Simulation summary

formula	symmetry	case	functional	remark	result
the gas-phase ion-pair formation e⁻ + HfCl(OH)2 → Hf(OH)2⁺ + Cl⁻ + e⁻	-	-	r²SCAN-D4//ωB97X-D3(BJ)	not checked against measurements	thermochemical threshold at 0 K 8.19 eV
HfCl4 on the hydroxylated (0001) face of alpha-phase Al2O3 bearing 15.3 bridging OH nm⁻²	-	molecular adsorption, coverage 0.73 nm⁻²	RPBE-D3//r²SCAN+rVV10	not checked against measurements	E_ad (negative values indicate attraction to the surface) -2.19 eV
one Au atom on free-standing monolayer 1T-PtSe2 with one Pt vacancy	-	-	RPBE on r²SCAN+rVV10 geometries	not checked against measurements; a trap on the path costs more to leave; leaving the opening costs more; this method shows no barrier at that structure	out-of-plane diffusion barrier across the sheet from the top side, from the landing site -0.01 eV
gaseous Ti(allyl)Cl3	-	name: (allyl)trichlorotitanium	PBE0-D3(BJ)//ωB97X-D3(BJ)	not checked against measurements	IP_vert 9.05 eV; adiabatic ionization potential with rearrangement of the cation 8.59 eV; vertical electron affinity 2.01 eV; adiabatic EA 2.45 eV; negative-ion vertical detachment energy 2.78 eV
organosilica glass (SiCOH) with Si:CH3 = 3:1 (model composition Si30C10O55H30)	-	one NO molecule, bottleneck aperture in one simulation box, ringed by 12 Si and 12 O atoms, centered 1.24 Å from the closest atom of the empty glass, 2.21 Å O-to-H closest contact	transition-state theory on r²SCAN+rVV10	not checked against measurements; the glass is a bond-switching model; the search can miss sites where the gas takes an electron or reacts; the top is approximate, as no saddle converged; uncertain by an order of magnitude or more; a real film may be far more permeable	decadic logarithm of the gas permeability coefficient in mol·m⁻¹·s⁻¹·Pa⁻¹ for that cell at infinite dilution and 25 °C -22.3; decadic logarithm of the gas permeability coefficient in mol·m⁻¹·s⁻¹·Pa⁻¹ for that cell at infinite dilution and 200 °C -19.6; decadic logarithm of the gas permeability coefficient in mol·m⁻¹·s⁻¹·Pa⁻¹ for that cell at infinite dilution and 400 °C -18.2
an isolated pair of neutral Sc and As atoms	-	lowest electronic state found, positive if the As end is positive	scalar-relativistic r²SCAN	-	dipole moment at a separation of 0.6 Å -3.41 D; dipole moment at a separation of 0.7 Å -3.52 D; dipole moment at a separation of 0.8 Å -4.64 D; dipole moment at a separation of 0.9 Å -4.27 D; dipole moment at a separation of 1 Å -3.94 D; dipole moment at a separation of 1.1 Å -0.75 D
aqueous cleavage of the Zn-O bond of Zn(OH)(H2O)2-OZn(OH)(H2O)2 (a cluster model of an oxide of In, Ga, Zn or Sn, such as IGZO or ITO) by acid hydrolysis with H3O⁺	-	hydrolytic pathway, 1 M etchant, 3 added explicit waters	ωB97M-V/C-PCM//B3LYP-D4	this method missed its lab check; includes the metal's uptake of water; the metal may hold too few waters; forms with a further bridge, which can be much lower, were left out	transition-state Gibbs energy with respect to the separated reactants (Zn–O scission, 25 °C) -31.8 kJ mol⁻¹; G(product complex) − G(separated reactants) at 25 °C -47.0 kJ mol⁻¹
bare W(110)	-	MoOF4 adsorbed on a full inhibitor layer of bis(dimethylamino)dimethylsilane (bound by SiMe2(NMe2)2 → SiC4H12N* + C2H6N*; 1.3 per nm²), less one molecule per cell,, 1.48 nm² cell, gas at 10 Pa	transition-state theory on rev-vdW-DF2//r²SCAN+rVV10	not checked against measurements; with estimated vibrations	common logarithm of the fraction of sites occupied by the intact molecule at equilibrium at 400 °C, disregarding reactions 0.0
a-Si3N4 surface bearing 4.3 NH2 groups and 4.3 NH groups per nm²	-	reaction [C5H7O2]* + Ru(dmbd)(CO)3 → [C5H7O2]Ru(dmbd)(CO)2* + CO (Ru(dmbd)(CO)3 = tricarbonyl(2,3-dimethylbutadiene)ruthenium) at a full inhibitor layer of acetylacetone (enol) (bound by Hacac + NH2* → C5H7O2* + NH3; 3.4 per nm²), less one molecule per cell,, 1.16 nm² supercell	rev-vdW-DF2//r²SCAN+rVV10	not checked against measurements; its edge-sharing tetrahedra may be unusually reactive; one patch of a glass that a learned potential made; the slab has a lower form	adsorbed-product state energy with respect to the isolated reactants 0.67 eV; overall reaction energy, separated reactants to separated products 0.82 eV
low-density amorphous InGaZnO4 (5.53 g/cm³)	-	O atom (neighbours Zn at 1.95 Å (which has 4 O), Zn at 1.95 Å (4 O), Zn at 2.02 Å (4 O), Zn at 2.04 Å (4 O); 3.45 Å from the defect) at an O vacancy (charge 0; the missing O was bonded to 1 In, 1 Ga and 1 Zn; nearest metals Zn at 1.4 Å, Ga at 1.7 Å, In at 1.9 Å, Zn at 2.8 Å and Zn at 3.4 Å)	LAK on r²SCAN geometries	such values missed their lab check; a learned potential made the glass	¹⁷O quadrupole coupling constant (C_Q) 3.00 MHz; η_Q 0.51
4H-SiC	-	C-site Hf, site 2b, first coordination shell 4 × Si, average site–Si distance 1.88 Å	DFT-r2SCAN	-	nearest-neighbor Hf-Si distance (charge state 0) 2.31 Å; distance of the Hf atom from the lattice site, charge 0 1.06 Å; nearest-neighbor Hf-C distance (charge state -1) 2.33 Å; distance of the Hf atom from the lattice site, charge -1 1.34 Å
gas-phase dissociative ionization e⁻ + AuMe(PH3) → Au(PH3)⁺ + CH3 + 2 e⁻	-	-	ωB97M-V//ωB97X-D3(BJ)	not checked against measurements	thermochemical threshold at 0 K 9.66 eV
diamond cubic Si	Fd-3m, #227	H interstitial next to a substitutional Ag impurity, charge -1, spin 1/2, about Cs symmetry, nucleus: Si with 4 Si at 2.35 to 2.36 Å, 3.8 Å from the atom with the most spin, mean of 2 alike, the higher in axial coupling's size of 2 such	DFT-HSE06	not fully relaxed	local spin population from Voronoi analysis 0.015 electrons; atomic s spin population ρ_s (PAW sphere) 0.001 electrons; atomic p spin population ρ_p (PAW sphere) 0.006 electrons
NiSi2	-	close-packed ledge of type A, with a fourfold microfacet, on (111)-oriented surfaces, fluorite structure, unreconstructed, Si-Ni-Si trilayer-terminated terraces, single-layer step, vicinal (112) surface, terrace width 8.8 Å, most stable edge termination in PBEsol at mid-range chemical potentials, lowest-coordinated atom 5-fold Si, stoichiometric	DFT-PBEsol	-	E_step(unrelaxed) − E_step(relaxed) per step period 221 meV; additional missing neighbours per period along the step compared with the terraces (within 2.80 Å) 2.67; repeat distance along the step 3.81 Å; step height 3.11 Å
O vacancy with added F near the amorphous Al2O3/amorphous InGaZnO4 interface	-	6.6 Å from interface 2 on the amorphous InGaZnO4 side	DFT-r2SCAN	one site in one model; a lower structure may be missing; includes a wider rearrangement of the stack; not checked against measurements	E_bind (> 0 if bound) relative to interstitial F 6.3 Å into amorphous InGaZnO4, E_F at CBM (a-InGaZnO4) 1.31 eV
α-quartz SiO2	P3221	Te on O's site, net spin 2 μB at charge +2 and 1 μB at charge +1, in a metastable form at charge +2	HISS	-	mass-weighted structural difference ΔQ = (Σ m_i ΔR_i²)^½ between charge states +2 and +1 9.33 amu^½ Å; maximum displacement of any atom between the q = +2 and q = +1 geometries 1.14 Å
gaseous InH2(PH3)⁻	-	singlet, anion of: dihydrido(phosphine)indium	ωB97X-D3(BJ)	-	Hirshfeld charge on In -0.40 e; minimum Hirshfeld atomic charge among terminal H atoms on the central In -0.28 e; most positive Hirshfeld partial charge on a single terminal H at the In centre -0.26 e; Hirshfeld charge of the phosphine ligand -0.07 e
interstitial C at the coincidence interface of C54 TiSi2(001) with Si-terminated 3C-SiC(111)	-	one solute in every 0.59 nm², 3:7 surface cells coincident, 10.7° twist, SiC lattice strained by 1.6% and 1%, axes ordered from a (shortest) to c (longest)	RPBE	the same calculation in r2SCAN missed its lab check; an idealized interface, with no sites tried inside the SiC; includes a transfer of charge that parted faces wouldn't have	solute-induced change in the work of separation per solute atom in the Rice-Wang model, solute on the SiC side after fracture (negative = embrittling) 0.42 eV
gas-phase reaction GaMe2(SiMe3) → GaMe2 + SiMe3	-	-	PBE0-D3(BJ)	-	Ga-Si bond length to the leaving ligand in the reactant 2.415 Å; total bond order to the leaving ligand (Wiberg-Mayer analysis) 0.90; relaxed stretching force constant of the bond being broken 130 N/m; Bader fragment charge of the leaving ligand before dissociation -0.06 e; ΔE_elec for dissociation into unrelaxed fragments 284 kJ mol⁻¹
zinc-blende AlAs	-	Al-site vanadium, neutral charge state, spin moment 2 μ_B, defect density 1×10²⁰ cm⁻³	r²SCAN + T-matrix and Boltzmann transport	this method missed its lab check; leaves out scattering by the defect's spin or reorientation	average inverse relaxation time for phonon-defect scattering at 0.5 THz (mass term only) 0.0016 ns⁻¹; average inverse relaxation time for phonon-defect scattering at 1 THz (mass term only) 0.030 ns⁻¹; average inverse relaxation time for phonon-defect scattering at 1.5 THz (mass term only) 0.20 ns⁻¹; average inverse relaxation time for phonon-defect scattering at 2 THz (mass term only) 1.1 ns⁻¹; average inverse relaxation time for phonon-defect scattering at 3 THz (mass term only) 8.9 ns⁻¹; average inverse relaxation time for phonon-defect scattering at 4 THz (mass term only) 5.7 ns⁻¹
Pt	Fm-3m, #225	migration of the Zr_Pt–V_Pt pair, path: the lowest for long-range travel	DFT-PBEsol	a rival form or path lies close; this method missed its lab check	migration energy E_m at ΔV/V_0 = -1.5% (hydrostatic) 1.547 eV; migration energy E_m at ΔV/V_0 = +1.5% (hydrostatic) 1.433 eV; E_m at -2% biaxial (111) in-plane strain, most favourable orientation 1.429 eV; E_m at +2% biaxial (111) in-plane strain, most favourable orientation 1.284 eV; diffusion barrier for the most favourable orientation under uniaxial [100] loading, strain -1% 1.449 eV; diffusion barrier for the most favourable orientation under uniaxial [100] loading, strain +1% 1.389 eV
nitrogen incorporated in place of oxygen in an amorphous Ga-Zn-O network (Ga-to-Zn ratio of 1 to 5)	-	O site with d(O–Ga) = 1.80 Å and d(O–Zn) = 1.89, 1.98 Å in the defect-free cell, ε_F at CBM, μ = ½E(N2) and ½E(O2)	HSE06 (relaxed in HSE06)	a learned potential made the glass; not checked against measurements, and a related check on crystals missed; one site in one model	formation energy of the defect in the +1 charge state 5.94 eV; formation energy of the defect in the 0 charge state 4.48 eV; formation energy of the defect in the -1 charge state 4.23 eV
monoclinic ZrO2	P2_1/c, #14	Zr-site Os, N↑ − N↓ equivalent to 0 μB at q = -2 and 1 μB at q = -3, higher-lying local minimum at q = -2	DFT-HSE06	a lower electronic state was found; one charge is never the lowest (negative U); the host also self-traps holes; such values missed their lab check	FWHM at 0 K of the luminescence from hole capture by a centre of charge -3 0.47 eV
quartz-type GeO2	-	Ge vacancy, most favourable atomic arrangement for each defect charge	DFT-HSE06	depends on the cell's size; not checked against measurements	ε(0/-2) − E_VBM at ΔV/V = -1.5% (hydrostatic) 3.616 eV; ε(0/-2) − E_VBM at ΔV/V = +1.5% (hydrostatic) 3.707 eV; thermodynamic transition level ε(0/-2) relative to the valence band maximum under -2% biaxial strain in the (001) plane 3.379 eV; thermodynamic transition level ε(0/-2) relative to the valence band maximum under +2% biaxial strain in the (001) plane 3.919 eV; thermodynamic transition level (0/-2) relative to the valence band maximum, uniaxial stress along [100] giving -1% strain, energetically preferred orientation 3.588 eV; thermodynamic transition level (0/-2) relative to the valence band maximum, uniaxial stress along [100] giving +1% strain, energetically preferred orientation 3.665 eV